rigid-ion Morse (force field) predicts that SnSiO4 [P-42_1m, no. 113] has a G_VRH of 121.9 GPa, an E_VRH of 314.4 GPa, an elastic stiffness coefficient c11 of 377.3 GPa, an elastic stiffness coefficient c12 of 169.1 GPa, an elastic stiffness coefficient c13 of 160.6 GPa and an elastic stiffness coefficient c33 of 535.2 GPa.
PBE predicts that MgCdSe2 [R3m, no. 160] has a G_VRH of 15.50 GPa, an E_VRH of 41.72 GPa, an elastic stiffness coefficient c11 of 70.83 GPa, an elastic stiffness coefficient c12 of 35.06 GPa and an elastic stiffness coefficient c13 of 30.00 GPa.
PET-OMAD-S (machine-learned potential) predicts that W3Mo4 [R3m, no. 160] has a G_VRH of 104.3 GPa, an E_VRH of 277.8 GPa, an elastic stiffness coefficient c11 of 410.7 GPa, an elastic stiffness coefficient c12 of 205.0 GPa, an elastic stiffness coefficient c13 of 211.4 GPa and an elastic stiffness coefficient c33 of 405.5 GPa.
PBE predicts that In2GaAlSb4 [Pmm2] has a G_VRH of 22.82 GPa, an E_VRH of 57.76 GPa, a VRH Poisson's ratio of 0.266, a Vickers hardness HV from an empirical formula of 3.445 GPa, a longitudinal wave velocity of the polycrystalline aggregate of 3.752 km/s and a transverse acoustic velocity vT in polycrystalline form of 2.119 km/s.
PBEsol+U predicts that SiGeO4 [Cmmm, no. 65] has a G_VRH of 165.7 GPa and an E_VRH of 412.4 GPa.
PBE predicts that SiGe [P6_3mc, no. 186] (constrained to the SiSn lattice) has a G_VRH of 36.36 GPa, an E_VRH of 64.13 GPa, an elastic stiffness coefficient c11 of 69.44 GPa, an elastic stiffness coefficient c12 of -6.71 GPa, an elastic stiffness coefficient c13 of -11.15 GPa and an elastic stiffness coefficient c33 of 74.76 GPa.
MACE-MPA-0 (machine-learned potential) gives PbIn2O4 [Ama2] a G_VRH of 14.44 GPa, an E_VRH of 37.84 GPa, a VRH Poisson's ratio of 0.310, a longitudinal wave velocity of the polycrystalline aggregate of 2.929 km/s, a transverse acoustic velocity vT in polycrystalline form of 1.538 km/s and a Debye temperature ΘD from the average sound velocity of 190.4 K.
PET-OMAD-S (machine-learned potential) predicts that InGaPSb [Pmm2, no. 25] has a G_VRH of 25.43 GPa, an E_VRH of 66.20 GPa, a VRH Poisson's ratio of 0.302, a Vickers hardness HV from an empirical formula of 3.840 GPa, a longitudinal wave velocity of the polycrystalline aggregate of 4.140 km/s and a transverse acoustic velocity vT in polycrystalline form of 2.206 km/s.
PBE predicts that RuGe [Pm-3m, no. 221] has a G_VRH of 71.83 GPa, an E_VRH of 193.6 GPa, an elastic stiffness coefficient c11 of 394.0 GPa, an elastic stiffness coefficient c12 of 121.2 GPa, an elastic stiffness coefficient c44 of 45.36 GPa and a VRH Poisson's ratio of 0.348.
r2SCAN predicts that A-type Lu2O3 [P-3m1] has a G_VRH of 49.39 GPa, an E_VRH of 134.8 GPa, an elastic stiffness coefficient c11 of 280.5 GPa, an elastic stiffness coefficient c12 of 160.4 GPa and an elastic stiffness coefficient c13 of 111.9 GPa. Experimentally, Lu2O3 (Ia-3) has a Young's modulus of 178 GPa (ceramic). Experimentally, Lu2O3 (Mn2O3 type, Ia-3) has a shear modulus of 69.31 GPa (polycrystal, 293 K, 96% dense, resonance).
PBE gives BaBe3O4 [P-62c, no. 190] a G_VRH of 76.05 GPa, an E_VRH of 191.6 GPa, an elastic stiffness coefficient c11 of 265.6 GPa, an elastic stiffness coefficient c12 of 90.73 GPa and an elastic stiffness coefficient c13 of 55.80 GPa.
PBE gives hexagonal diamond (C) a G_VRH of 523.5 GPa, an E_VRH of 1120 GPa, an elastic stiffness coefficient c11 of 1182 GPa, an elastic stiffness coefficient c12 of 95.87 GPa and an elastic stiffness coefficient c13 of 14.02 GPa. Experimentally, C (diamond, Fd-3m) has a shear modulus of 535 GPa (isotropic average) and a Young's modulus of 1140 GPa (approximate).